DFT results

CoSi (space group P213), free-standing 0.66 nm thick (100) film, 12 atomic layers, both faces Co/Si-terminated and cut 0.87 Å above the next Co/Si layer, with 5.2 H atoms/nm² adsorbed in an ordered layer on the top face by RPBE on rescaled r2SCAN geometries (remark: not checked against measurements) => [E(slab + n H) − E(slab) − (n/2) E(H2)]/n without ZPE -0.02 eV
Ni-Al compound NiAl (space group Pm-3m, No. 221), unsupported (100) film with a thickness of 0.72 nm, made, 5 atomic layers, Al-terminated on both sides, ordered H adlayer of 6.1 atoms/nm² on the top surface by PBEsol on rescaled r2SCAN geometries (remark: not checked against measurements) => [E(slab + n H) − E(slab) − (n/2) E(H2)]/n without ZPE -0.47 eV
Al (space group Fm-3m), free-standing 1.15 nm thick (111) film, 5 atomic layers, with 7.3 H atoms/nm² adsorbed in an ordered layer on the top face by PBEsol on rescaled r2SCAN geometries (remark: not checked against measurements) => [E(slab + n H) − E(slab) − (n/2) E(H2)]/n without ZPE 0.13 eV
Mo (space group Im-3m, No. 229), unsupported (100) film with a thickness of 1.1 nm, made, thickness: 7 atomic layers, adsorbate: H (ordered, top side only), coverage: 10.1 atoms/nm² by r2SCAN (remark: not checked against measurements; for the clean film: magnetic here, unlike the bulk, perhaps spuriously) => [E(slab + n H) − E(slab) − (n/2) E(H2)]/n without ZPE -0.72 eV
Co-Al compound CoAl (space group Pm-3m, No. 221), unsupported (110) film with a thickness of 0.8 nm, made, thickness: 4 atomic layers, adsorbate: H (ordered, top side only), coverage: 8.9 atoms/nm² by RPBE on rescaled PBEsol geometries (remark: not checked against measurements) => [E(slab + n H) − E(slab) − (n/2) E(H2)]/n without ZPE -0.54 eV
NiSi2 (nickel silicide) (space group Fm-3m, No. 225), unsupported (111) film with a thickness of 1.24 nm, made, slab of 12 atomic layers cleaved to leave Si 0.78 Å above the underlying Ni plane on each face, upper face carrying an ordered array of 8 H adatoms per nm² by r2SCAN (remark: not checked against measurements) => [E(slab + n H) − E(slab) − (n/2) E(H2)]/n without ZPE -0.36 eV
Al-Sc compound Al3Sc (space group Pm-3m, No. 221), unsupported (111) film with a thickness of 1.89 nm, made, thickness: 8 atomic layers, adsorbate: H (ordered, top side only), coverage: 3.5 atoms/nm² by r2SCAN (remark: not checked against measurements) => [E(slab + n H) − E(slab) − (n/2) E(H2)]/n without ZPE -0.46 eV
MoP (space group P-6m2), free-standing 1.75 nm thick (0001) film, 11 atomic layers, both faces Mo-terminated, with 5.5 H atoms/nm² adsorbed in an ordered layer on the top face by RPBE on rescaled r2SCAN geometries (remark: not checked against measurements) => [E(slab + n H) − E(slab) − (n/2) E(H2)]/n without ZPE -0.65 eV
Ru-Al compound RuAl (space group Pm-3m, No. 221), unsupported (110) film with a thickness of 1.9 nm, made, thickness: 9 atomic layers, adsorbate: H (ordered, top side only), coverage: 7.9 atoms/nm² by RPBE on rescaled r2SCAN geometries (remark: not checked against measurements) => [E(slab + n H) − E(slab) − (n/2) E(H2)]/n without ZPE -0.58 eV
Ir (space group Fm-3m, No. 225), unsupported (100) film with a thickness of 1.16 nm, made, thickness: 6 atomic layers, adsorbate: H (ordered, top side only), coverage: 6.7 atoms/nm² by PBEsol on rescaled r2SCAN geometries (remark: not checked against measurements) => [E(slab + n H) − E(slab) − (n/2) E(H2)]/n without ZPE -0.84 eV
NiSi (space group Pnma), free-standing 1.84 nm thick (010) film, 11 atomic layers, with 3.5 H atoms/nm² adsorbed in an ordered layer on the top face by r2SCAN (remark: not checked against measurements) => [E(slab + n H) − E(slab) − (n/2) E(H2)]/n without ZPE -0.53 eV
TiSi2 (titanium silicide) (space group Fddd, No. 70), unsupported (001) film with a thickness of 0.64 nm, made, cell axes a, b, c in order of increasing length, atomic layers: 3, adsorbate: ordered atomic H on the top side, areal density: 5.1 atoms/nm² by PBEsol on rescaled r2SCAN geometries (remark: not checked against measurements) => [E(slab + n H) − E(slab) − (n/2) E(H2)]/n without ZPE -0.13 eV